DFT results

## F2NbO8TaZr2 (space group #3), under biaxial strain of +1.5% in the (001) plane
HSE06 results
a-axis length: 6.292 Å
b-axis lattice constant: 4.184 Å
unit-cell parameter c: 7.168 Å
crystal density: 5.476 g/cm3
mean distance to the closest neighbouring atom: 1.946 Å
minimum distance from Zr to its nearest neighbors: 2.035 Å

## NbSe8TaY2 (space group #5)
rev-vdW-DF2 results
remark: doubtful: it includes the strain energy of another functional's geometry
formation energy from the elements: -1.11 eV atom⁻¹

## La2PtTe (space group #166)
LDA results
formation energy from the elements: -1.31 eV atom⁻¹

## CaCuF6 (space group #148), under biaxial strain of -1.6% in the (0001) plane
HSE06 results
average volume per atom: 13.7 Å³ per atom